First-principles data

formula  space group  system  functional  remark  result
pristine (111) facet of Ir  -  ordered monolayer of the phosphonic acid C12H11O3P (R-PO(OH)2 → RPO3H* + ½ H2, R = biphenyl-4-yl), 4.49 molecules per nm², 2 per cell  optB88-vdW on rev-vdW-DF2 geometries  this kind of calculation missed its lab check; such changes were mostly too negative; noisy by about 0.05 eV  Φ_coated − Φ_uncoated -2.73 eV
α-cristobalite SiO2(101) with 4.9 single silanols per nm²  -  band of the O-H stretch of hydrogen-bonded OH bonded to Ta (one mode per cell) at the reacting site before the step Ta-O-H* + HfCl4 → Ta-O-HfCl3* + HCl (earlier: TaCl5 binds at O-H and loses Cl as HCl, then H2O replaces the grafted group's Cl with OH, releasing HCl (four times)), 1.6 nm² cell  rev-vdW-DF2  such values missed their lab check in r2SCAN+rVV10  harmonic vibrational wavenumber ν̃ 3325 cm⁻¹
V_O–2H complex near the interface of a-La2O3 on a-SiO2  -  1.8 Å into the amorphous La2O3 from interface 1  TASK  one site in one model; a metastable level in HSE06; includes a wider rearrangement of the stack; the same calculation in HSE06 missed its lab check  E(+2/+1) − E_V, with E_V of amorphous La2O3 3.74 eV; E(+1/0) − E_V, with E_V of amorphous La2O3 1.90 eV
a-In–Ga–Zn–O with cation ratio In:Ga:Zn = 10:1:1  -  O atom (bonded to 4 In; 3.95 Å from the defect) at an O vacancy holding one H (charge +1; as H on metal; the missing O was bonded to 1 In, 1 Ga and 1 Zn; nearest metals Ga at 1.8 Å, Zn at 2.0 Å, In at 2.2 Å, In at 3.3 Å and In at 3.7 Å)  DFT-r2SCAN  not checked against measurements; a learned potential made the glass; the structure isn't a minimum in HSE06; without the cell's charged background, about 0.2 eV higher per unit of positive charge; with the core hole its sign may differ  initial-state chemical shift of the O 1s binding energy from its mean in the defect-free film -0.22 eV; initial-state contribution to the O 1s binding energy shift, referenced to the same atom with no defect present 0.05 eV
surface-fluorinated monoclinic ZrO2(-111) (F coverage: 18.0 atoms/nm²)  -  reaction Zr* + 4 F* + 3 CF3COOH(g) → Zr vacancy + ZrF(CF3COO)3(g) + 3 HF(g) at a top Zr atom (originally bonded to 6 F; already out on the surface, 6.4 Å from its lattice site), in a rebuilt form of the surface, 1.33 nm² cell  HSE06-D3(BJ)//r2SCAN+rVV10  r2SCAN+rVV10 missed its lab check on which materials etch; the surface has many rebuilt forms, and lower ones may exist; the surface is metastable, as it has a lower form  ΔE_overall per atom removed 3.10 eV
the gas-phase abstraction Ga(C2H5)3 + F → Ga(CH3CH)(C2H5)2 + HF  -  -  transition-state theory with Eckart tunneling on r2SCAN-D4//ωB97X-D3(BJ)  in ωB97M-V at 300 °C it's limited by collisions, so only an upper bound; overstated, as the saddle lies below the reactants; the pair may be trapped as a complex  log10 of the bimolecular rate constant in cm³/(molecule·s) at 100 °C (high-pressure limit) -9.3; log10 of the bimolecular rate constant in cm³/(molecule·s) at 200 °C (high-pressure limit) -9.2; log10 of the bimolecular rate constant in cm³/(molecule·s) at 300 °C (high-pressure limit) -9.2; log10 of the bimolecular rate constant in cm³/(molecule·s) at 400 °C (high-pressure limit) -9.1
Pt2Al3 intermetallic  #164  free-standing wire, 0.81 nm across and running along [0001],, 17 atoms per repeat, as Al10Pt7  RPBE on rescaled r2SCAN geometries  this method missed its lab check on elements' work functions  Φ 4.37 eV
gas-phase formation of BCl2SiH3 and HCl from BCl3 and SiH4 by silylation  -  -  ωB97X-D3(BJ)  -  entropy change of the reaction at 298 K and 1 bar 24.0 J/(mol K)
a-In–Ga–Zn–O with cation ratio In:Ga:Zn = 1:2:1  -  O atom (bonded to 2 In and 1 Ga at 2.04 to 2.16 Å), defect-free, quenched sample 8  HSE06 on r2SCAN geometries  such values missed their lab check; a learned potential made the glass  ¹⁷O quadrupolar coupling constant C_Q 6.43 MHz
(2×1) reconstruction of clean Si(001)  -  band of the symmetric Si-C stretch of CH bonded to three Si (mixed with the Si-P stretch of PH2 bonded to Si; one mode per cell) at the reacting site after the step PH3(g) → PH2* + H* (at the two atoms of one dimer (bare Si and bare C)), 2.4 nm² cell  DFT-PBEsol  the product may have lower forms  average length of the stretching bonds 1.955 Å
hydrogenated amorphous silicon, with 10% H (modelled as H12Si108)  -  reaction Si-H + H2S → Si-SH + H2 of one molecule with one Si-H bond, at one 1.49 Å bond picked as typical, with the attacked Si bonded to 2 H and 2 Si, and the leaving H to 1 Si  r2SCAN+rVV10  barely checked against measurements; a learned potential made the glass; some cells of the glass have a lower form; probably about 0.2 eV too low, to judge by coupled cluster on molecules  ΔE‡ (relative to the separated gas molecule and glass) 1.65 eV
a-In–Ga–Zn–O with cation ratio In:Ga:Zn = 1:3:6  -  O atom (neighbours Ga at 1.89 Å (which has 4 O), Zn at 2.00 Å (4 O), In at 2.15 Å (5 O), Zn at 2.16 Å (3 O); 2.4 Å from the defect) at an O vacancy (charge 0; the missing O was bonded to 1 Ga and 3 Zn; nearest metals Zn at 1.5 Å, Ga at 2.2 Å, Zn at 2.4 Å, Zn at 2.6 Å and Ga at 3.1 Å)  LAK with a full core hole on r2SCAN geometries  such values missed their lab check; a learned potential made the glass; it may ionize in a larger cell  O K-edge XAS onset shift vs. the same atom in the defect-free structure -0.69 eV; O K-edge NEXAFS centroid shift referenced to the same atom without the defect -0.39 eV
Sn single atom + V_Se(top) + V_Se(bottom), nearest pair, in free-standing 1T-HfSe2 monolayer  -  where it lands  r2SCAN+rVV10  -  Bader charge on the Sn atom -0.48 e; shortest Sn–Hf distance d_min 3.00 Å
H-decorated Σ9 (114)[1-10] symmetric tilt grain boundary in fcc Cu  -  0.92 solute atoms per nm²  DFT-r2SCAN  this method missed its lab check; a lower structure may exist  solute segregation energy from its most stable site in bulk Cu to the most favourable segregation site (negative for exothermic segregation) -0.11 eV
perovskite BaZrO3 supercell of 8 formula units with 2 Zr replaced by In and 1 O removed  -  lowest arrangement found, stress-free, space group Pmm2, pseudocubic axes a ≤ b ≤ c  DFT (LDA)  the same calculation in PBEsol on the r2SCAN+rVV10 structure missed its lab check  ε_∞ along a 4.87; bb component of the electronic dielectric tensor 4.71; electronic (ion-clamped) permittivity along c 4.93
4H-SiC  -  interstitial Ru (Ru(i)), net spin 1 μB at charge +1 and 0 μB at charge 0, in a metastable form at charge +1  DD-r2SCAN  one charge is never the lowest (negative U); such values missed their lab check  classical (Franck-Condon) emission energy for radiative electron capture at charge +1 1.34 eV; vertical photoionisation energy for electron release from charge state 0 2.26 eV; vertical emission energy for radiative capture of a hole by the defect in charge state 0 1.24 eV; vertical photoionization energy for hole emission from charge state +1 2.16 eV
layered hexagonal AlN (constrained planar) with 16.7% of the cations replaced by Y in complete columns along the c axis  -  stress-free, Al40Y8N48 cell  HSE06 on r2SCAN+rVV10 geometries  not checked against measurements  VBM relative to wurtzite, aligned at the anions 1.39 eV; conduction band minimum relative to that of the wurtzite phase, anion-aligned -0.41 eV
gas-phase oxidative addition Rh(EtCp) + CH3CH2I → Rh(C2H5)(EtCp)I  -  -  collision theory for hard spheres 5 Å across  not checked against measurements; no saddle was found, and the real rate may be far lower; needs a change of spin, so may be far slower; another path, which needs no crossing of spins, may set the rate; may be far slower at low pressure; backside and radical paths weren't searched  decadic logarithm of an upper limit on the high-pressure rate constant k_∞ (cm³ molecule⁻¹ s⁻¹) on the singlet potential energy surface at 100 °C -9.6; decadic logarithm of an upper limit on the high-pressure rate constant k_∞ (cm³ molecule⁻¹ s⁻¹) on the singlet potential energy surface at 200 °C -9.6; decadic logarithm of an upper limit on the high-pressure rate constant k_∞ (cm³ molecule⁻¹ s⁻¹) on the singlet potential energy surface at 300 °C -9.5; decadic logarithm of an upper limit on the high-pressure rate constant k_∞ (cm³ molecule⁻¹ s⁻¹) on the singlet potential energy surface at 400 °C -9.5
bare rutile SnO2(110)  -  ordered monolayer of the sulfonic acid C8H18O3S (R-SO3H → RSO3* + H*, R = octyl, H* on a surface anion), 3.11 molecules per nm², 2 per cell  optB88-vdW on rev-vdW-DF2 geometries  this kind of calculation missed its lab check; sensitive to the slab's thickness; such changes were mostly too negative  work function shift ΔΦ on coating (vacuum-level step, excluding band bending) -1.28 eV
ZrC (zirconium carbide)  #225  one O atom captured by the C monovacancy, O next to 6 Zr  r2SCAN+rVV10 on rescaled r2SCAN geometries  not checked against measurements  binding energy E_b between the vacancy and the O interstitial (zero-point vibrations omitted, positive if binding is favourable) 4.66 eV; energy released when the vacancy captures an interstitial O atom (positive if exothermic, with r²SCAN zero-point correction) 4.66 eV
ZnO (P63mc) with Lu on 1.39% of the Zn sites (5.9×10²⁰ cm⁻³)  -  periodic array of neutral dopants, at the undoped r2SCAN lattice, no spin-orbit coupling  LAK on r2SCAN geometries  the same calculation in HSE06 missed its lab check  optical effective mass along the c axis (undoped host, rigid bands, same electron concentration) 0.389 m_0; optical effective mass perpendicular to the c axis (undoped host, rigid bands, same electron concentration) 0.403 m_0
Sn-O bond breaking by HF(aq) plus H3O⁺(aq) in SnO2 modeled as a Sn(OH)3-OSn(OH)3 cluster  -  3 further explicit waters, etchant at 1 mol/L, its parts already together, an alternative to the lowest path found, a path on which the metal first binds the new group  r2SCAN-D4/SMD//B3LYP-D4  this method missed its lab check; the metal has fewer neighbors than in many solids, so may react far more easily than its film; the metal may hold too few waters; ωB97M-V's barriers on metals are below measured ones; forms with a further bridge, which can be much lower, were left out  Gibbs free energy barrier at 25 °C (largest rise from the reactants or any preceding minimum) 44.6 kJ/mol
Ta  #136  vacancy-trapped sulfur, the lowest of the inequivalent Ta sites, S next to 8 Ta, including the vacancy's formation, S taken from S2 gas  PBEsol on rescaled r2SCAN geometries  not checked against measurements  solution energy E_sol excluding zero-point energy -1.61 eV; ΔE_sol (with r2SCAN ZPE correction) -1.59 eV
the reaction SiBr3N(CH3)2* → N(CH3)2* + SiBr3* on Si-terminated HfSi(210) (axes b < c < a)  -  -  harmonic transition-state theory on rev-vdW-DF2  this method missed its lab check on barriers; the path may rise further; a lower path, on which other bonds change too, may exist; only an estimate, as no saddle converged  log10 k_f(200 °C) in s⁻¹ 6.4; log10 k_f(300 °C) in s⁻¹ 7.2; log10 k_f(400 °C) in s⁻¹ 7.8; log10 of the backward rate constant in site⁻¹ s⁻¹ at 300 °C and unit coverages -6.8; reactive sticking coefficient at 300 °C (log10) -1.3